DFT results

At the PBEsol on HSE06 geometries level, a vacancy of Ge next to interstitial F in diamond-cubic Ge in Fd-3m (at the measured lattice, charge 0, spin 1/2, about Cs symmetry, nucleus: Ge with 3 Ge at 2.43 to 2.46 Å and 1 F at 2.80 Å, with the most spin) (remark: sensitive to the k-mesh) shows a Voronoi atomic spin population ρ of 0.371 electrons. According to rev-vdW-DF2, a 5-layer MoS2 stack with AbA CaC AbA BaB AcA stacking (sites lettered from the bottom, anions in capitals) (remark: not checked against measurements; this method probably binds layers somewhat too strongly) has an interlayer binding energy per unit area per interface of 22.68 meV/Å². According to BEEF-vdW on rev-vdW-DF2 geometries, an ordered monolayer of the phosphonic acid C4H11O3P (R-PO(OH)2 → RPO3* + H2, R = butyl) on clean Ta(110) single-crystal surface (3.72 molecules per nm², 2 per cell) (remark: this kind of calculation missed its lab check; such changes were mostly too negative) has a work-function modification Δϕ due to the coating of -2.56 eV. At the harmonic transition-state theory on r2SCAN+rVV10//rev-vdW-DF2 level, the surface reaction Ir(acac)(ads) → Ir(CH3C(O)CHC(CH2)O)(ads) + H(ads) on Ir(100) (acac: acetylacetonate) (remark: the same calculation in rev-vdW-DF2 missed its lab check on barriers) shows a log10 k_fwd (s⁻¹) at 200 °C of 8.1, a log10 k_fwd (s⁻¹) at 300 °C of 9.0, a log10 k_fwd (s⁻¹) at 400 °C of 9.5 and a log10 of the reverse rate constant in s⁻¹ at 300 °C, per site at unit coverages of 2.3. According to ωB97X-D3(BJ), gaseous Ru(PF3)5⁻ (doublet, anion of: pentakis(trifluorophosphine)ruthenium) has a Hirshfeld atomic charge of Ru of -0.12 e, a least positive Hirshfeld charge on one trifluorophosphine ligand of -0.20 e, a most positive Hirshfeld charge on one trifluorophosphine ligand of -0.12 e, a spin population (Hirshfeld) of the ruthenium atom of 0.35, a lowest Hirshfeld spin population on one trifluorophosphine ligand of 0.06 and a highest Hirshfeld spin population on one trifluorophosphine ligand of 0.43. According to r2SCAN+rVV10, the etch step (*N)2(*NH)Si(NH2) + HF(g) + H2O(g) → (*N)2SiF(NH2)···*NH2 + H2O(g) (HF adding across the Si-N back bond (to *NH), with H2O as the proton's relay) on amorphous Si3N4 surface terminated with 4.3 NH2 and 4.3 NH per nm² (at the Si that starts bonded to N at 1.71, N at 1.71, N at 1.81 and N at 1.85 Å, 1.16 nm² cell) (remark: not checked against measurements; its edge-sharing tetrahedra may be unusually reactive; one patch of a glass that a learned potential made; one site of one small amorphous model; other bonds change too; the surface is metastable, as it has a lower form) has an overall reaction energy (isolated reactants to isolated products) of -2.88 eV. According to HSE06 hybrid DFT, Se(N) in 2H-aluminium nitride (charge 0, spin 1/2, about Cs symmetry, nucleus: N with 4 Al at 1.86 to 1.90 Å, 1.88 Å from the atom with the most spin, mean of 2 alike) has a PAW-sphere p spin population of the atom of 0.027 electrons. At the LDA on r2SCAN+rVV10 geometries level, a slab model of the monoclinic Hf0.5Zr0.5O2 (001) surface (P21/c, free-standing, 6 cation layers) (Hf and Zr in alternate planes, 2×1 cell, bare, doped with 1 Zn for Hf and 1 O vacancy per 53 Å² cell, dopants in the middle layers) (remark: not checked against measurements) shows a ΔE_sol for host + wurtzite ZnO → doped host + monoclinic HfO2 of 1.558 eV per Zn. According to HSE06 on r2SCAN geometries, an O atom (bonded to 4 In; 2.70 Å from the defect) at interstitial H (charge +1; as a hydroxyl; nearest metals In at 2.6 Å, In at 2.6 Å, In at 2.6 Å, In at 2.7 Å and In at 2.8 Å) in amorphous-phase In2O3 (remark: such values missed their lab check; a learned potential made the glass) has a ¹⁷O C_Q of 1.94 MHz. According to r2SCAN+rVV10//rev-vdW-DF2, the reaction Hf(NH3)F* → Hf(NH2)(HF)* on Hf/N-terminated HfN(100) (remark: the same calculation in rev-vdW-DF2 missed its lab check; probably too high; no saddle, and the path may rise further; a reactant or product has no intact minimum) has an E_max(proposed path) − E(adsorbed reactant) of 2.38 eV. At the B3LYP-D4/C-PCM level, the third transition state in the aqueous cleavage of the Si-N bond of Si(OSiH3)(NH2)2-NHSiH3 (a cluster model of silicon oxynitride) by water (helped by NH3) (3 further explicit waters, etchant at 1 mol/L, associative path; at this point: H transfer) shows a silicon–nitrogen separation along the bond to the leaving group of 1.743 Å and an absolute value of the imaginary frequency of 1060 1/cm. At the r2SCAN+rVV10 on rev-vdW-DF2 geometries level, an ordered monolayer of the aminosilane C15H33NSi (O-H* + R-SiMe2(NMe2) → O-SiMe2R* + HNMe2, R = undec-10-enyl) on hydroxylated α-Al2O3(0001), with 15.3 bridging OH per nm² (3.41 molecules per nm², 2 per cell) (remark: this kind of calculation missed its lab check; such changes were mostly too negative) shows a ΔΦ (vacuum level shift, no band bending) of 0.82 eV. According to HISS, an O vacancy near the interface of amorphous ZrO2 on amorphous SiO2 (2.7 Å into the amorphous SiO2 from interface 2, at a site bonded to 2 Si) (remark: one site in one model; shallow levels aren't counted) has a stable charge state at the VBM of amorphous ZrO2 of 2 e and a charge state of lowest formation energy at the conduction band minimum of amorphous ZrO2 of 0.00 e. At the HSE06 on r2SCAN geometries level, an O atom (bonded to 2 In and 1 Ga; 3.12 Å from the defect) at an O vacancy (charge 0; the missing O was bonded to 1 In and 2 Ga; nearest metals Ga at 1.5 Å, Ga at 1.7 Å, In at 2.3 Å, In at 3.5 Å and In at 3.6 Å) in amorphous In-Ga-O with In:Ga = 1:1 (remark: such values missed their lab check; a learned potential made the glass) shows a ¹⁷O C_Q of 3.12 MHz. At the HSE06 on r2SCAN geometries level, bulk CdTe (F-43m) in which 6.25% of the tellurium sites are occupied by bromine (impurity density 9.0×10²⁰ cm⁻³) (periodic array of neutral dopants, at the undoped r2SCAN+rVV10 lattice, no spin-orbit coupling) (remark: not checked against measurements) shows a doping-induced valence band edge shift (aligned at the host cores) of -0.116 eV, an unfolded spectral weight of the valence band maximum of 93 %, a percentage contribution of bromine to the valence band maximum (VBM) of 0.9 %, a shift of the conduction band minimum on doping, referenced to the host atomic cores of -0.241 eV, an unfolded spectral weight of the conduction band minimum of 96 % and a Br contribution to the conduction band minimum of 2.1 %. At the r2SCAN+rVV10 level, wurtzite-structure AlN containing 25 at.% calcium and 25 at.% tin relative to total cations (stress-free, one quasi-random Al24Ca12Sn12N48 cell, uniform polarization reversal through the layered hexagonal structure) shows a mean anion shift relative to the cation sublattice of 1.185 Å and an effective charge of an anion over its travel of -3.01 e. At the rev-vdW-DF2 level, solid Ru(C9H15N2Si)2(cod) (C9H15N2Si has SMILES Cc1cc[n-]c(=N[Si](C)(C)C)c1) (molecular crystal, space group C2/c, 4 formula units per primitive cell) (remark: this method missed its lab check on differences between like compounds; this functional's sublimation energies depend on the pseudopotentials) shows a sublimation energy excluding zero-point and thermal contributions of 166.6 kJ mol⁻¹, an enthalpy of sublimation at 298 K, estimated as the static sublimation energy minus 2RT of 161.7 kJ mol⁻¹, an E(unrelaxed isolated molecule) − E(crystal per molecule) of 174.1 kJ mol⁻¹ and an energy of the gas-phase optimised molecule relative to the isolated molecule in its crystal conformation of -7.5 kJ mol⁻¹. According to r2SCAN meta-GGA, a Zn atom (neighbours O at 1.94, 1.96 and 1.97 Å; H at 1.63 Å; nearest metal Zn at 2.73 Å; 1.63 Å from the defect) at interstitial H (charge -1; as H on metal; nearest metals Zn at 1.6 Å, Zn at 1.6 Å, Zn at 2.6 Å, Zn at 2.7 Å and Zn at 2.9 Å) in amorphous In-Zn oxide (In:Zn = 1:5) (remark: not checked against measurements; a learned potential made the glass; the structure isn't a minimum in HSE06; usually not the lowest form at this charge; includes a lasting rearrangement of the glass; without the cell's charged background, about 0.2 eV higher per unit of positive charge; with the core hole its sign may differ) has an initial-state Zn 1s core-level binding energy shift relative to the Zn average in the defect-free film of 0.40 eV and an initial-state contribution to the Zn 1s binding energy shift, referenced to the same atom with no defect present of 0.28 eV. At the ωB97M-V/C-PCM//B3LYP-D4 level, the aqueous cleavage of the Sc-O bond of ScCl2(H2O)-OSc(OH)2(H2O) (a cluster model of Sc2O3) by H2O2 (keeping its O-O bond) (3 further explicit waters, etchant at 1 mol/L, a path on which the metal first binds the new group) (remark: this method missed its lab check; includes the metal's uptake of water; the metal may hold too few waters; forms with a further bridge, which can be much lower, were left out) shows a complexation free energy at 25 °C (reactant complex minus separated reactants) of -104.1 kJ mol⁻¹, a Gibbs energy change at 25 °C from the separated reactants to the first intermediate (bond uncleaved, metal bearing a new group other than water) of -142.6 kJ mol⁻¹, a second-intermediate free energy referenced to the free reactants (bond not yet broken, entering group other than water bonded to the metal, 25 °C) of -158.2 kJ mol⁻¹, a Gibbs energy of the third transition state relative to the separated reactants (Sc-O forms, Sc-O breaks and H transfer, 25 °C) of -104.8 kJ/mol and a G_rel of the product complex (25 °C, reference: infinitely separated reactants) of -128.0 kJ mol⁻¹. At the r2SCAN with a full core hole level, an O atom (of a hydroxyl; neighbours In at 2.05 Å (which has 6 O), In at 2.12 Å (6 O); H at 0.978 Å; 0.98 Å from the defect) at interstitial H (charge +1; as a hydroxyl; nearest metals Ga at 2.3 Å, In at 2.5 Å, Zn at 2.5 Å, In at 2.8 Å and In at 3.4 Å) in amorphous-phase InGaZnO4 (remark: such values missed their lab check; a learned potential made the glass; includes a lasting rearrangement of the glass) shows an E_onset(with defect) − E_onset(without defect) for the same atom's O K-edge absorption of 1.40 eV and an E_centroid(with defect) − E_centroid(without defect) for the same atom's O K-edge absorption of 0.97 eV. At the TASK on r2SCAN geometries level, In2O3 (Ia-3) with Se on 2.08% of the O sites (9.5×10²⁰ cm⁻³) (periodic array of neutral dopants, at the undoped r2SCAN lattice, no spin-orbit coupling) (remark: not checked against measurements) shows a ratio of free-carrier concentration in the host bands to dopant concentration of 0.00. According to LAK on r2SCAN geometries, a Ga atom (bonded to 4 O; 3.07 Å from the defect) at an O vacancy holding two H (charge +2; as one H on metal and a hydroxyl; the missing O was bonded to 2 In and 2 Zn; nearest metals In at 1.9 Å, Zn at 2.1 Å, Zn at 2.2 Å, Ga at 3.1 Å and In at 3.2 Å) in a-InGaZnO (In:Ga:Zn = 1:1:4) (remark: such values missed their lab check; a learned potential made the glass) has a ⁷¹Ga quadrupolar coupling constant C_Q of 13.8 MHz. According to DD-RSH-CAM, Ti(i) in silicon carbodiimide nitride in Aea2 (remark: a lower state may be missing; less sure for a partly filled d or f shell; a charge may not be stable; this method missed its lab check) has a (0/1-) thermodynamic transition level above the valence band edge of 4.95 eV, a (0/1-) thermodynamic transition level below the conduction band edge of 2.50 eV, a (1-/2-) thermodynamic transition level above the valence band edge of 5.08 eV and a (1-/2-) thermodynamic transition level below the conduction band edge of 2.38 eV. According to RPBE ΔSCF on r2SCAN+rVV10 geometries, a surface Pt atom (bonded to 9 Pt, and to C of the adsorbate; 0.2 Å above the adsorbate-free surface's top heavy atom; one of 2 alike) beside reacted AlMe3 (split into CH3Al (on Pt) and 2 × CH3 (on Pt)) on uncovered (111) face of platinum (coverage 0.94 per nm²) (remark: its lab check passed, but had no case like this; other products may be lower) has a BE(Pt 4f7/2) relative to the Fermi edge with single-line experimental calibration of 71.45 eV and a ΔBE(Pt 4f7/2) vs. the substrate peak of 0.39 eV. According to DFT (PBEsol), a B adatom on Al(110) (remark: not checked against measurements) has an adatom binding energy relative to the free atom (negative = bound) of -5.938 eV. At the r2SCAN meta-GGA level, an O atom (bonded to 2 Ga and 1 Zn; 2.73 Å from the defect) at interstitial H (charge -1; as a hydroxyl; nearest metals Zn at 2.5 Å, Zn at 2.5 Å, In at 2.7 Å, Ga at 2.7 Å and Zn at 3.2 Å) in a-InGaZnO (In:Ga:Zn = 2:1:3) (remark: not checked against measurements; a learned potential made the glass; it may ionize in a larger cell; metals trap two of the electrons, and in HSE06 such forms are almost never as stable as charge +1; without the cell's charged background, about 0.2 eV higher per unit of positive charge; with the core hole its sign may differ) shows an initial-state O 1s core-level binding energy shift relative to the O average in the defect-free film of 0.07 eV and an initial-state contribution to the O 1s binding energy shift, referenced to the same atom with no defect present of -0.03 eV. According to r2SCAN+rVV10//rev-vdW-DF2, AlCl3* dissociation to AlCl2* and Cl* on the Al/Ni-terminated NiAl(110) surface at a preadsorbed CO coverage of 8.5 nm⁻² (0.94 nm² cell) (remark: the same calculation in rev-vdW-DF2 missed its lab check on clean surfaces' barriers; the barrier may be too high, as the path starts above the reactants' lowest state; the saddle has no imaginary mode on a rigid slab; any barrier to entering the layer is left out) has a transition-state energy relative to the gas-phase reactant of -0.26 eV. At the r2SCAN meta-GGA level, diffusion of the Ir self-interstitial along the coincidence interface of IrAl(110) with O-terminated α-quartz SiO2(0001) (matched at 10:6 surface cells, rotated by 0°, SiO2 strained by 1.4% and -0.6%) (remark: this method missed its lab check; an idealized interface; metastable, as the host can rebuild around the defect) shows an energy barrier to migration along [001] of 1.67 eV, an energy barrier to migration along [1-10] of 1.54 eV, a lowest activation energy for migration along the boundary minus that in the bulk of 0.89 eV and a migration barrier in the easiest direction minus the bulk's, plus the segregation energy of -5.89 eV. According to PBEsol on HSE06 geometries, La on Zr's site next to interstitial H in HfZrO4 in Pc (polar orthorhombic phase, Hf and Zr in alternate (001) planes, charge -1, spin 1/2, about C1 symmetry) (remark: this charge is never the stable one) has a total spin population on the H atoms of 0.01 electrons, a total spin population on the Hf atoms of 0.14 electrons, a total spin population on the La atoms of 0.00 electrons, a total spin population on the O atoms of 0.31 electrons and a total spin population on the Zr atoms of 0.55 electrons. At the HSE06 ΔSCF on r2SCAN geometries level, the Al(Si)-Ti(Hf) complex in zircon-type hafnium(IV) silicate (charge -1, atom: O with 1 Al at 1.75 Å, 1 Ti at 1.89 Å and 1 Hf at 2.27 Å, 1.7 Å from the defect) (remark: such values missed their lab check) shows an O 1s binding energy shift with respect to the pristine bulk of -1.10 eV. According to RPBE on rescaled PBEsol geometries, the open step along [11-2] on the (111) surface of NiSi2 (fluorite structure, unreconstructed, terrace ending in a whole Si-Ni-Si layer, one layer high, from the vicinal (597) surface with terraces 13.3 Å wide, second lowest-energy edge termination in PBEsol at midway chemical potentials, whose least coordinated atom is Si with 5 neighbours, with 1 more Si atom per period than the crystal and its terraces would have) (remark: such dipoles came out smaller than the few measured ones) has a step-edge dipole p_step per unit cell along the step (positive if the work function drops) of -0.237 D. At the HSE06 on r2SCAN geometries level, an In atom (bonded to 5 O; 2.55 Å from the defect) at an O vacancy holding one H (charge +1; as H on metal; the missing O was bonded to 1 In and 2 Ga; nearest metals Ga at 1.7 Å, Ga at 2.1 Å, In at 2.5 Å, Ga at 3.0 Å and Zn at 3.6 Å) in amorphous In-Ga-Zn oxide (In:Ga:Zn = 3:2:1) (remark: such values missed their lab check, which had only other elements; a learned potential made the glass) shows a ¹¹⁵In quadrupole coupling C_Q (eQV_zz/h) of 141 MHz.